First-principles data

r2SCAN+rVV10 run on supported Rh_5 cluster on bare α-Al2O3(0001), lowest-energy flat-lying configuration (remark: the flat form isn't level) finished: shortest intracluster Rh–Rh distance = 2.35 angstrom, d_min to surface O = 2.20 angstrom, cluster net charge from Bader analysis = -0.36 e, ms of the cluster (Hirshfeld, net) = 4.7 Bohr magnetons, E_adh (vs. isolated cluster at its as-adsorbed geometry, positive if bound) = 6.42 eV
r2SCAN+rVV10 run on 5-atom rhodium cluster supported on bare β-Si3N4(0001), lowest-energy flat-lying configuration (remark: the surface is metastable, as it has a lower form; the flat form isn't level) finished: shortest intracluster Rh–Rh distance = 2.49 angstrom, d_min to surface N = 1.97 angstrom, cluster net charge from Bader analysis = -0.12 e, ms of the cluster (Hirshfeld, net) = 2.7 Bohr magnetons, E_adh (vs. isolated cluster at its as-adsorbed geometry, positive if bound) = 18.85 eV
r2SCAN+rVV10 run on 5-atom rhodium cluster on the (110) surface of tungsten, energetically preferred 3D or upright adsorption geometry finished: shortest intracluster Rh–Rh distance = 2.52 angstrom, d_min to surface W = 2.41 angstrom, cluster net charge from Bader analysis = -2.12 e, ms of the cluster (Hirshfeld, net) = 0.0 Bohr magnetons, E_adh (vs. isolated cluster at its as-adsorbed geometry, positive if bound) = 17.29 eV
r2SCAN+rVV10 run on a 3-atom Rh cluster on Si(111), with one H on each top Si atom, lowest form found, including any reaction with the surface (remark: it reacts with the surface, and a lower structure may well be missing) finished: shortest intracluster Rh–Rh distance = 2.66 angstrom, d_min to surface H = 1.66 angstrom, ms of the cluster (Hirshfeld, net) = 0.0 Bohr magnetons, E_adh (vs. isolated cluster at its as-adsorbed geometry, positive if bound) = 11.92 eV